formula	system	method	remark	result
Si(100)-(2×1), with one H on each dimer atom	H2 adsorbed, 1.18 nm² cell	transition-state theory on ωB97M-V//r2SCAN+rVV10	not checked against measurements	log10 k<sub>des</sub> (k<sub>des</sub> in s⁻¹) for desorption of the intact molecule at 150 °C 12.5; log10 k<sub>des</sub> (k<sub>des</sub> in s⁻¹) for desorption of the intact molecule at 250 °C 12.5; log10 k<sub>des</sub> (k<sub>des</sub> in s⁻¹) for desorption of the intact molecule at 350 °C 12.5; log10 k<sub>des</sub> (k<sub>des</sub> in s⁻¹) for desorption of the intact molecule at 450 °C 12.4
bare W(110)	Mo(CO)6 adsorbed on a full inhibitor layer of pyridine (bound by pyridine → C5H4N* + ½ H2; 4.7 per nm²), 1.48 nm² cell	transition-state theory on optB88-vdW//r2SCAN+rVV10	not checked against measurements; with estimated vibrations	log10 k<sub>des</sub> (k<sub>des</sub> in s⁻¹) for desorption of the intact molecule at 150 °C 11.3; log10 k<sub>des</sub> (k<sub>des</sub> in s⁻¹) for desorption of the intact molecule at 250 °C 12.3; log10 k<sub>des</sub> (k<sub>des</sub> in s⁻¹) for desorption of the intact molecule at 350 °C 12.9
alpha-cristobalite SiO<sub>2</sub>(101) with a surface Cl concentration of 4.9 atoms nm⁻²	tricarbonyl(trimethylenemethane)ruthenium adsorbed, 1.63 nm² cell	transition-state theory on r2SCAN+rVV10	not checked against measurements	log10 k<sub>des</sub> (k<sub>des</sub> in s⁻¹) for desorption of the intact molecule at 150 °C 12.8
amorphous WO3 with 4.1 OH per nm² (a model of tungsten's native oxide), carrying the product of O-H* + MoO2Cl2 → O-MoO2Cl* + HCl	H2 adsorbed, 1.46 nm² cell	transition-state theory on HSE06-D3(BJ)//r2SCAN+rVV10	not checked against measurements; one patch of a glass that a learned potential made; the precursor's own reaction is doubtful	log10 k<sub>des</sub> (k<sub>des</sub> in s⁻¹) for desorption of the intact molecule at 150 °C 12.3; log10 k<sub>des</sub> (k<sub>des</sub> in s⁻¹) for desorption of the intact molecule at 250 °C 12.2; log10 k<sub>des</sub> (k<sub>des</sub> in s⁻¹) for desorption of the intact molecule at 350 °C 12.1; log10 k<sub>des</sub> (k<sub>des</sub> in s⁻¹) for desorption of the intact molecule at 450 °C 12.0
TiN(111) ending in a complete oxygen layer at the would-be nitrogen sites, with every third O atom bonded to H	full inhibitor layer of butylphosphonic acid (bound by BuPO3H2 → BuPO3H2*), 1.62 nm² cell, 4.9 molecules per nm²	transition-state theory on r2SCAN+rVV10	this method missed its lab check on layers' densities and losses	log10 k<sub>des</sub> (k<sub>des</sub> in s⁻¹) for desorption of the intact molecule at 150 °C 0.6; log10 k<sub>des</sub> (k<sub>des</sub> in s⁻¹) for desorption of the intact molecule at 250 °C 4.3; log10 k<sub>des</sub> (k<sub>des</sub> in s⁻¹) for desorption of the intact molecule at 350 °C 6.8; log10 k<sub>des</sub> (k<sub>des</sub> in s⁻¹) for desorption of the intact molecule at 450 °C 8.5
bare Ru(0001)	inhibitor layer of C6H6 (bound by C6H6 → C6H6*), 1.57 nm² cell, 0.6 molecules per nm²	transition-state theory on optB88-vdW//r2SCAN+rVV10	r2SCAN+rVV10 missed its lab check on layers' densities and losses	log10 k<sub>des</sub> (k<sub>des</sub> in s⁻¹) for desorption of the intact molecule at 150 °C -9.4; log10 k<sub>des</sub> (k<sub>des</sub> in s⁻¹) for desorption of the intact molecule at 250 °C -4.4; log10 k<sub>des</sub> (k<sub>des</sub> in s⁻¹) for desorption of the intact molecule at 350 °C -1.0; log10 k<sub>des</sub> (k<sub>des</sub> in s⁻¹) for desorption of the intact molecule at 450 °C 1.4
hydroxylated m-ZrO<sub>2</sub>(-111) with 4.5 bridging OH/nm²	MoO2Cl2 adsorbed on a full inhibitor layer of butylphosphonic acid (bound by BuPO3H2 + OH* → PC4H10O3* + H2O; 4.5 per nm²), less one molecule per cell,, 1.33 nm² cell	transition-state theory on optB88-vdW//r2SCAN+rVV10	not checked against measurements; the reference layer relaxed to a lower form; with estimated vibrations	log10 k<sub>des</sub> (k<sub>des</sub> in s⁻¹) for desorption of the intact molecule at 250 °C 12.0
a-Al<sub>2</sub>O<sub>3</sub> with a surface OH coverage of 7.2 per nm²	tetrakis(dimethylamido)molybdenum adsorbed on a full inhibitor layer of aniline (bound by aniline + OH* → C6H6N* + H2O; 4.5 per nm²), 1.11 nm² cell	transition-state theory on optB88-vdW//r2SCAN+rVV10	not checked against measurements; one patch of a glass that a learned potential made; the slab has a lower form; with estimated vibrations	log10 k<sub>des</sub> (k<sub>des</sub> in s⁻¹) for desorption of the intact molecule at 150 °C 9.5; log10 k<sub>des</sub> (k<sub>des</sub> in s⁻¹) for desorption of the intact molecule at 250 °C 11.3; log10 k<sub>des</sub> (k<sub>des</sub> in s⁻¹) for desorption of the intact molecule at 350 °C 12.5
a-HfO<sub>2</sub> with a surface OH coverage of 6.7 per nm²	tetrakis(dimethylamido)hafnium adsorbed on a full inhibitor layer of 3-hexyne (bound by hexyne + H* → C6H11*; 2.5 per nm²), 1.19 nm² cell	transition-state theory on rev-vdW-DF2//r2SCAN+rVV10	not checked against measurements; one patch of a glass that a learned potential made; with estimated vibrations	log10 k<sub>des</sub> (k<sub>des</sub> in s⁻¹) for desorption of the intact molecule at 150 °C 12.4
bare (111) face of copper	tricarbonyl(2,3-dimethylbutadiene)ruthenium adsorbed on a full inhibitor layer of acetic acid (bound by AcOH → C2H3O2* + ½ H2; 6.7 per nm²), less one molecule per cell,, 1.48 nm² cell	transition-state theory on optB88-vdW//r2SCAN+rVV10	not checked against measurements; the inhibitors move aside, over an unknown barrier; with estimated vibrations	log10 k<sub>des</sub> (k<sub>des</sub> in s⁻¹) for desorption of the intact molecule at 150 °C 10.4; log10 k<sub>des</sub> (k<sub>des</sub> in s⁻¹) for desorption of the intact molecule at 250 °C 12.0; log10 k<sub>des</sub> (k<sub>des</sub> in s⁻¹) for desorption of the intact molecule at 350 °C 13.0
β-Si3N4(0001) with 6.0 OH and 6.0 NH per nm², carrying the product of O-H* + MoO2(acac)2 → O-MoO2(acac)* + Hacac	H2 adsorbed, 1.50 nm² cell	transition-state theory on HSE06-D3(BJ)//r2SCAN+rVV10	not checked against measurements; the slab has a lower form	log10 k<sub>des</sub> (k<sub>des</sub> in s⁻¹) for desorption of the intact molecule at 150 °C 12.5; log10 k<sub>des</sub> (k<sub>des</sub> in s⁻¹) for desorption of the intact molecule at 250 °C 12.5; log10 k<sub>des</sub> (k<sub>des</sub> in s⁻¹) for desorption of the intact molecule at 350 °C 12.4; log10 k<sub>des</sub> (k<sub>des</sub> in s⁻¹) for desorption of the intact molecule at 450 °C 12.3